compound; symmetry; case; theory; remark; surface energy per unit area [J m-2]
(001)-oriented MnP-type PtSi surface; -; 8.9 Å film; GGA-PBEsol; -; 1.73
(010)-oriented monoclinic AlInSc₃N₅ surface; Cm; 6.7 Å film; GGA-PBEsol; -; 1.15
(110)-oriented cubic CsCl surface; Pm3̄m; 14.0 Å film; LDA; -; 0.24
(0001)-oriented trigonal HfCu₂P₂ surface; P3̄m1; 6.1 Å film; GGA-PBE; doubtful: it includes the strain energy of another functional's geometry; 0.63